Simulation summary

amorphous InGaZnO₄ quenched at 270 K/ps, O atom (bonded to 3 In and 1 Zn; 3.00 Å from the defect) at an O vacancy (charge +2; the missing O was bonded to 1 In, 1 Ga and 1 Zn; nearest metals Zn at 2.1 Å, In at 2.5 Å, Ga at 3.0 Å, Ga at 3.1 Å and Ga at 3.5 Å) by r²SCAN (remark: not checked against measurements; a learned potential made the glass; without the cell's charged background, about 0.2 eV higher per unit of positive charge; with the core hole its sign may differ) => initial-state O 1s core-level shift (CLS) from the mean O binding energy in the defect-free film 0.26 eV, initial-state ΔBE(O 1s) vs. the same atom without the defect 0.46 eV